DFT results

With scalar-relativistic MP2, we obtain for the Mn + Mo system (two neutral atoms in free space) (lowest electronic state found, relative to the separate atoms) (remark: not checked against measurements) an interaction energy (0.7 Å apart) of 525.7 eV, an interaction energy (0.8 Å apart) of 288.4 eV, an interaction energy (0.9 Å apart) of 162.2 eV, an interaction energy (1 Å apart) of 91.98 eV, an interaction energy (1.1 Å apart) of 50.49 eV and an interaction energy (2 Å apart) of 1.272 eV. Calculations on an isolated neutral Sn–Sn atom pair (lowest electronic state found, relative to the separate atoms) with scalar-relativistic CCSD(T) (remark: not checked against measurements) yield an interaction energy (1.5 Å apart) of 31.03 eV, an interaction energy (1.6 Å apart) of 19.90 eV, an interaction energy (1.8 Å apart) of 7.529 eV, an interaction energy (2 Å apart) of 1.954 eV, an interaction energy (2.2 Å apart) of -0.518 eV and an interaction energy (2.4 Å apart) of -1.761 eV. With scalar-relativistic CCSD(T), we obtain for the Ba + Au system (two neutral atoms in free space) (lowest electronic state found, relative to the separate atoms) (remark: not checked against measurements) an interaction energy (1 Å apart) of 357.9 eV, an interaction energy (1.1 Å apart) of 226.1 eV, an interaction energy (1.2 Å apart) of 144.4 eV, an interaction energy (1.3 Å apart) of 93.20 eV, an interaction energy (1.4 Å apart) of 60.54 eV and an interaction energy (1.5 Å apart) of 39.38 eV. Calculations on an isolated pair of neutral Cl and Mn atoms (lowest electronic state found, relative to the separate atoms) with scalar-relativistic r2SCAN (remark: not checked against measurements) yield an interaction energy (1.8 Å apart) of -2.156 eV and an interaction energy (2 Å apart) of -3.742 eV. With scalar-relativistic Hartree-Fock, we obtain for the B + Rb system (two neutral atoms in free space) (lowest electronic state found, relative to the separate atoms) (remark: not checked against measurements) an interaction energy (0.9 Å apart) of 72.83 eV, an interaction energy (1 Å apart) of 47.92 eV, an interaction energy (1.1 Å apart) of 31.82 eV, an interaction energy (1.2 Å apart) of 21.52 eV, an interaction energy (1.3 Å apart) of 14.94 eV and an interaction energy (1.4 Å apart) of 10.69 eV. With scalar-relativistic LDA, we obtain for an isolated pair of neutral Cl and Hg atoms (lowest electronic state found, relative to the separate atoms) (remark: not checked against measurements) an interaction energy (0.3 Å apart) of 7915.4 eV, an interaction energy (0.35 Å apart) of 5331.4 eV, an interaction energy (0.4 Å apart) of 3701.8 eV, an interaction energy (0.45 Å apart) of 2626.4 eV, an interaction energy (0.5 Å apart) of 1907.3 eV and an interaction energy (0.6 Å apart) of 1074.6 eV. With scalar-relativistic PBE0, we obtain for the Zr + La system (two neutral atoms in free space) (lowest electronic state found, relative to the separate atoms) (remark: not checked against measurements) an interaction energy (1.4 Å apart) of 49.74 eV, an interaction energy (1.5 Å apart) of 31.66 eV, an interaction energy (1.6 Å apart) of 19.57 eV, an interaction energy (1.8 Å apart) of 5.816 eV, an interaction energy (2 Å apart) of -0.088 eV and an interaction energy (2.2 Å apart) of -2.185 eV. With scalar-relativistic Hartree-Fock, we obtain for the Al + Mn system (two neutral atoms in free space) (lowest electronic state found, relative to the separate atoms) (remark: not checked against measurements) an interaction energy (0.45 Å apart) of 914.5 eV, an interaction energy (0.5 Å apart) of 677.5 eV, an interaction energy (0.6 Å apart) of 402.0 eV, an interaction energy (0.7 Å apart) of 256.2 eV, an interaction energy (0.8 Å apart) of 165.8 eV and an interaction energy (0.9 Å apart) of 105.1 eV. With scalar-relativistic Hartree-Fock, we obtain for an isolated pair of neutral K and As atoms (lowest electronic state found, relative to the separate atoms) (remark: not checked against measurements) an interaction energy (0.5 Å apart) of 1192.0 eV, an interaction energy (0.6 Å apart) of 655.6 eV, an interaction energy (0.7 Å apart) of 397.0 eV, an interaction energy (0.8 Å apart) of 258.8 eV, an interaction energy (0.9 Å apart) of 174.4 eV and an interaction energy (1 Å apart) of 117.9 eV. With scalar-relativistic ωB97M-V, we obtain for the Se + Sr system (two neutral atoms in free space) (lowest electronic state found, relative to the separate atoms) (remark: not checked against measurements) an interaction energy (2.2 Å apart) of -1.653 eV and an interaction energy (2.4 Å apart) of -2.705 eV. With scalar-relativistic LDA, we obtain for an isolated pair of neutral Li and S atoms (lowest electronic state found, relative to the separate atoms) (remark: not checked against measurements) an interaction energy (0.25 Å apart) of 802.3 eV, an interaction energy (0.3 Å apart) of 565.5 eV, an interaction energy (0.35 Å apart) of 405.9 eV, an interaction energy (0.4 Å apart) of 294.4 eV, an interaction energy (0.45 Å apart) of 215.5 eV and an interaction energy (0.5 Å apart) of 159.4 eV. Calculations on the P + Cd system (two neutral atoms in free space) (lowest electronic state found, relative to the separate atoms) with scalar-relativistic LDA (remark: not checked against measurements) yield an interaction energy (0.6 Å apart) of 766.5 eV, an interaction energy (0.7 Å apart) of 470.0 eV, an interaction energy (0.8 Å apart) of 285.9 eV, an interaction energy (0.9 Å apart) of 173.4 eV, an interaction energy (1 Å apart) of 107.3 eV and an interaction energy (1.1 Å apart) of 67.94 eV. Calculations on the Kr + Cd system (two neutral atoms in free space) (lowest electronic state found, relative to the separate atoms) with scalar-relativistic ωB97M-V (remark: not checked against measurements) yield an interaction energy (3.5 Å apart) of 0.034 eV. With scalar-relativistic r2SCAN, we obtain for the Mn + Cd system (two neutral atoms in free space) (lowest electronic state found, relative to the separate atoms) (remark: not checked against measurements) an interaction energy (0.7 Å apart) of 581.9 eV, an interaction energy (0.8 Å apart) of 346.1 eV, an interaction energy (0.9 Å apart) of 217.0 eV, an interaction energy (1 Å apart) of 141.3 eV, an interaction energy (1.1 Å apart) of 94.39 eV and an interaction energy (1.2 Å apart) of 63.47 eV. Calculations on the B + Re system (two neutral atoms in free space) (lowest electronic state found, relative to the separate atoms) with scalar-relativistic LDA (remark: not checked against measurements; lacks spin-orbit coupling, which matters here) yield an interaction energy (1.3 Å apart) of 3.496 eV, an interaction energy (1.4 Å apart) of -0.418 eV, an interaction energy (1.5 Å apart) of -2.718 eV and an interaction energy (1.6 Å apart) of -3.972 eV. Calculations on the Ti + Cu system (two neutral atoms in free space) (lowest electronic state found, relative to the separate atoms) with scalar-relativistic CCSD(T) (remark: not checked against measurements) yield an interaction energy (0.2 Å apart) of 11659.7 eV, an interaction energy (0.25 Å apart) of 7081.9 eV, an interaction energy (0.3 Å apart) of 4552.4 eV, an interaction energy (0.35 Å apart) of 3090.5 eV, an interaction energy (0.4 Å apart) of 2197.3 eV and an interaction energy (0.45 Å apart) of 1587.6 eV. With scalar-relativistic r2SCAN, we obtain for the Cd + Te system (two neutral atoms in free space) (lowest electronic state found, relative to the separate atoms) (remark: not checked against measurements) an interaction energy (0.35 Å apart) of 9257.5 eV, an interaction energy (0.4 Å apart) of 6438.1 eV, an interaction energy (0.45 Å apart) of 4677.4 eV, an interaction energy (0.5 Å apart) of 3479.4 eV, an interaction energy (0.6 Å apart) of 1977.2 eV and an interaction energy (0.7 Å apart) of 1148.3 eV. With scalar-relativistic PBE0, we obtain for the Be + Cr system (two neutral atoms in free space) (lowest electronic state found, relative to the separate atoms) (remark: not checked against measurements) an interaction energy (0.3 Å apart) of 896.3 eV, an interaction energy (0.35 Å apart) of 612.9 eV, an interaction energy (0.4 Å apart) of 435.9 eV, an interaction energy (0.45 Å apart) of 320.9 eV, an interaction energy (0.5 Å apart) of 242.4 eV and an interaction energy (0.6 Å apart) of 143.1 eV. With scalar-relativistic CCSD(T), we obtain for the Pd + I system (two neutral atoms in free space) (lowest electronic state found, relative to the separate atoms) (remark: not checked against measurements) an interaction energy (1.6 Å apart) of 16.93 eV, an interaction energy (1.8 Å apart) of 5.189 eV, an interaction energy (2 Å apart) of 0.345 eV and an interaction energy (2.2 Å apart) of -1.494 eV. Calculations on an isolated pair of neutral N and Zr atoms (lowest electronic state found, relative to the separate atoms) with scalar-relativistic Hartree-Fock (remark: not checked against measurements) yield an interaction energy (0.45 Å apart) of 808.4 eV, an interaction energy (0.5 Å apart) of 602.0 eV, an interaction energy (0.6 Å apart) of 349.9 eV, an interaction energy (0.7 Å apart) of 205.2 eV, an interaction energy (0.8 Å apart) of 119.1 eV and an interaction energy (0.9 Å apart) of 68.14 eV. Calculations on the Se + Cd system (two neutral atoms in free space) (lowest electronic state found, relative to the separate atoms) with scalar-relativistic LDA (remark: not checked against measurements) yield an interaction energy (2.2 Å apart) of -1.606 eV and an interaction energy (2.4 Å apart) of -1.658 eV. Calculations on the B + Mn system (two neutral atoms in free space) (lowest electronic state found, relative to the separate atoms) with scalar-relativistic ωB97M-V (remark: not checked against measurements) yield an interaction energy (1.4 Å apart) of 1.019 eV, an interaction energy (1.5 Å apart) of 0.306 eV and an interaction energy (1.6 Å apart) of -0.070 eV. With scalar-relativistic LDA, we obtain for the Be + Au system (two neutral atoms in free space) (lowest electronic state found, relative to the separate atoms) (remark: not checked against measurements) an interaction energy (0.45 Å apart) of 698.8 eV, an interaction energy (0.5 Å apart) of 512.4 eV, an interaction energy (0.6 Å apart) of 291.7 eV, an interaction energy (0.7 Å apart) of 174.1 eV, an interaction energy (0.8 Å apart) of 106.2 eV and an interaction energy (0.9 Å apart) of 64.22 eV. With scalar-relativistic LDA, we obtain for an isolated pair of neutral Cs atoms (lowest electronic state found, relative to the separate atoms) (remark: not checked against measurements) an interaction energy (3.75 Å apart) of -0.392 eV and an interaction energy (4 Å apart) of -0.504 eV. With scalar-relativistic Hartree-Fock, we obtain for the Rh + La system (two neutral atoms in free space) (lowest electronic state found, relative to the separate atoms) (remark: not checked against measurements) an interaction energy (0.35 Å apart) of 9267.8 eV, an interaction energy (0.4 Å apart) of 6431.3 eV, an interaction energy (0.45 Å apart) of 4644.1 eV, an interaction energy (0.5 Å apart) of 3430.4 eV, an interaction energy (0.6 Å apart) of 1924.4 eV and an interaction energy (0.7 Å apart) of 1113.6 eV. With scalar-relativistic r2SCAN, we obtain for the Na + Ti system (two neutral atoms in free space) (lowest electronic state found, relative to the separate atoms) (remark: not checked against measurements) an interaction energy (0.4 Å apart) of 1071.7 eV, an interaction energy (0.45 Å apart) of 765.4 eV, an interaction energy (0.5 Å apart) of 555.3 eV and an interaction energy (0.6 Å apart) of 311.8 eV. With scalar-relativistic LDA, we obtain for an isolated pair of neutral Ar and Ge atoms (lowest electronic state found, relative to the separate atoms) (remark: not checked against measurements) an interaction energy (1.1 Å apart) of 65.21 eV, an interaction energy (1.2 Å apart) of 43.31 eV, an interaction energy (1.3 Å apart) of 28.62 eV, an interaction energy (1.4 Å apart) of 18.85 eV, an interaction energy (1.5 Å apart) of 12.40 eV and an interaction energy (1.6 Å apart) of 8.132 eV. Calculations on the N + Ag system (two neutral atoms in free space) (lowest electronic state found, relative to the separate atoms) with scalar-relativistic Hartree-Fock (remark: not checked against measurements) yield an interaction energy (1 Å apart) of 47.20 eV, an interaction energy (1.1 Å apart) of 30.46 eV, an interaction energy (1.2 Å apart) of 20.02 eV, an interaction energy (1.3 Å apart) of 13.34 eV, an interaction energy (1.4 Å apart) of 8.868 eV and an interaction energy (1.5 Å apart) of 5.840 eV. Calculations on the Zn + Y system (two neutral atoms in free space) (lowest electronic state found, relative to the separate atoms) with scalar-relativistic CCSD(T) (remark: not checked against measurements; less sure, as one determinant describes the pair poorly) yield an interaction energy (1.8 Å apart) of 6.581 eV and an interaction energy (2.4 Å apart) of 0.839 eV. Calculations on the Cu + Mo system (two neutral atoms in free space) (lowest electronic state found, relative to the separate atoms) with scalar-relativistic CCSD(T) (remark: not checked against measurements) yield an interaction energy (0.3 Å apart) of 7827.7 eV, an interaction energy (0.35 Å apart) of 5262.2 eV, an interaction energy (0.4 Å apart) of 3652.1 eV, an interaction energy (0.45 Å apart) of 2600.9 eV, an interaction energy (0.5 Å apart) of 1909.2 eV and an interaction energy (0.6 Å apart) of 1033.5 eV. Calculations on the S + Hf system (two neutral atoms in free space) (lowest electronic state found, relative to the separate atoms) with scalar-relativistic r2SCAN (remark: not checked against measurements) yield an interaction energy (0.25 Å apart) of 10672.0 eV, an interaction energy (0.3 Å apart) of 6778.1 eV, an interaction energy (0.35 Å apart) of 4526.2 eV, an interaction energy (0.4 Å apart) of 3138.8 eV, an interaction energy (0.45 Å apart) of 2223.4 eV and an interaction energy (0.5 Å apart) of 1594.0 eV. Calculations on an isolated pair of neutral K and Rh atoms (lowest electronic state found, relative to the separate atoms) with scalar-relativistic r2SCAN (remark: not checked against measurements) yield an interaction energy (0.25 Å apart) of 9006.3 eV, an interaction energy (0.3 Å apart) of 5998.0 eV, an interaction energy (0.35 Å apart) of 4104.5 eV, an interaction energy (0.4 Å apart) of 2853.2 eV, an interaction energy (0.45 Å apart) of 2051.0 eV and an interaction energy (0.5 Å apart) of 1513.5 eV.